compound; system; method; remark; ¹⁷O quadrupole coupling C_Q (eQV_zz/h) [MHz]
InGaZnO₄ with an amorphous structure; O atom (bonded to 2 In and 1 Zn at 1.88 to 2.09 Å), pristine structure from quench run 2; r2SCAN with semicore states; "such values missed their lab check; a learned potential made the glass"; 5.31